First-principles data

formula, symmetry, system, theory, result
beta-SnS, "Cmcm, orthorhombic", +1.6% axial strain in the [010] direction, HSE06+BSE, median energy of optical transitions 2.790 eV
CsKSF6, P312, on the lattice of CsKSeF6, r2SCAN meta-GGA, median energy of optical transitions 8.840 eV
AgGaSeSO₈, "Cm, monoclinic", -, HSE06 hybrid DFT, median energy of optical transitions 12.25 eV
Y₂Se₃, "P3̄m1, trigonal", +2.25% [11̄00]/[0001] shear strain, G0W0+BSE, median energy of optical transitions 4.803 eV
In4GaB2P7, Imm2, +3% biaxial strain in the (010) plane, r2SCAN meta-GGA, median energy of optical transitions 4.256 eV; E_strain 16.66 meV per atom; direction-averaged in-plane stress σip (positive for tension) 4.300 GPa
CsPbI₃, "Cmcm, orthorhombic", (001) in-plane biaxial strain of +0.8%, r2SCAN meta-GGA, median energy of optical transitions 5.074 eV; E_strain 0.340 meV per atom; direction-averaged in-plane stress σip (positive for tension) 0.165 GPa
Ba₂MgSeO₆, "Fm3̄m, cubic", -, revTPSS, median energy of optical transitions 9.122 eV
B₄BiAsSb₂, "Amm2, orthorhombic", "+1.6% equibiaxial strain in (001), other strain components zero", r2SCAN meta-GGA, median energy of optical transitions 4.609 eV; E_strain 6.704 meV per atom; direction-averaged in-plane stress σip (positive for tension) 3.769 GPa